Computed values

* MgRu2O6 in P42/mnm, neutral Mg vacancy, Mg-rich: r²SCAN formation energy 7.50 eV
* BaC2Ca2F2O6 in No. 63, (110) face, O-terminated, with C beneath: r²SCAN surface energy 0.62 J/m²
* Cu3In3Se8Si in No. 81, (100) face, terminated by half a layer of CuIn2, with 2 Se beneath: r2SCAN+rVV10 outer atoms move out from slab middle (Cu) -1.16 Å
* CuTiPSe5 in P-1, Ti vacancy, site 2i at 0.23 0.5 0.5, in the growth that favours it most: r2SCAN+rVV10 with HSE06 band edges (remark: further charges may be stable) formation energy with Fermi level in mid gap 1.72 eV